Formula & Case & Method & ∠(incoming group···central atom–leaving group) [deg] \\
\hline
2nd TS of Y-O scission in Y$_2$O$_3$ wet etching (etchant H$_3$PO$_4$, water solvent, cluster model Y(OH)F(H$_2$O)-OY(OH)$_2$(H$_2$O)) & 3 further explicit waters, etchant at 1 mol/L, a path on which the metal first binds the new group; at this point: Y-O forms & B3LYP-D4/C-PCM & 83 \\